{"compound": "Cd3GaS4Cl", "space_group": "I-4", "method": "r2SCAN+rVV10", "average volume per atom [Å^3/atom]": 25}
{"compound": "dipotassium diselenide", "space_group": "P-62m", "method": "r2SCAN+rVV10", "average volume per atom [Å^3/atom]": 34}
{"compound": "HfTa2Nb2W12Os2", "space_group": "C2/m", "method": "DFT (r2SCAN)", "average volume per atom [Å^3/atom]": 16}
{"compound": "In₄As₃Te", "space_group": "I-42m", "method": "r2SCAN+rVV10", "average volume per atom [Å^3/atom]": 31}
{"compound": "copper aluminum telluride", "space_group": "Pmc2₁", "method": "hybrid DFT (HSE06)", "average volume per atom [Å^3/atom]": 28}
{"compound": "Zr₃Sn₇O₂₀", "space_group": "P2/c", "method": "hybrid DFT (HSE06)", "average volume per atom [Å^3/atom]": 12}
{"compound": "LiCa5V3O9", "space_group": "P1", "method": "hybrid DFT (HSE06)", "average volume per atom [Å^3/atom]": 12}
{"compound": "Mo3ZnSi5", "space_group": "Fdd2", "method": "DFT (r2SCAN)", "average volume per atom [Å^3/atom]": 14}
{"compound": "La₂(CO₃)₃", "space_group": "R-3c", "method": "hybrid DFT (HSE06)", "average volume per atom [Å^3/atom]": 14}
{"compound": "CaAc2ZrTe6", "space_group": "P21/c", "method": "rev-vdW-DF2", "average volume per atom [Å^3/atom]": 34}
{"compound": "BaLa₂AlO₄N", "space_group": "I4/mcm", "method": "DFT (r2SCAN)", "average volume per atom [Å^3/atom]": 15}
{"compound": "CsIr₄Ga₂Al₂", "space_group": "P4/nmm", "method": "r2SCAN+rVV10", "average volume per atom [Å^3/atom]": 18}
{"compound": "Al2W3N6", "space_group": "P63/mcm", "method": "DFT (r2SCAN)", "average volume per atom [Å^3/atom]": 10}
{"compound": "Sc₂BiAs", "space_group": "P4/nmm", "method": "DFT (r2SCAN)", "average volume per atom [Å^3/atom]": 24}
{"compound": "Nb₁₄Sn₃Bi₂", "space_group": "P4mm", "method": "r2SCAN+rVV10", "average volume per atom [Å^3/atom]": 21}
{"compound": "BaO₃", "space_group": "Aea2", "method": "DFT (r2SCAN)", "average volume per atom [Å^3/atom]": 17}